formula & case & functional & remark & result \\
\hline
bare Co(0001) slab & surface Co atom (bonded to H and 9 Co, and to C of the adsorbate; 0.1 Å above the adsorbate-free surface's top heavy atom) beside reacted Pt(MeCp)Me3 (split into C7H10Pt (on Co) and 2 × CH3 (on Co)), surface coverage 1.19 nm⁻² & r²SCAN+rVV10 & other products may be lower & bond length Co-H 1.84 Å; shortest bond length Co-Co 2.41 Å; longest bond length Co-Co 2.51 Å; bond length Co-C (to the adsorbate) 2.23 Å \\
bare CoSi2(111), ending in a Si-Co-Si trilayer & surface Co atom (bonded to H and 7 Si; 0.6 Å below the adsorbate-free surface's top heavy atom) beside reacted SiH(NMe2)3 (split into C6H18N3Si (on Co and Si) and H (on Co)), coverage 0.91 per nm² & r²SCAN+rVV10 & other products may be lower & bond length Co-H 1.57 Å; shortest bond length Co-Si 2.26 Å; longest bond length Co-Si 2.36 Å \\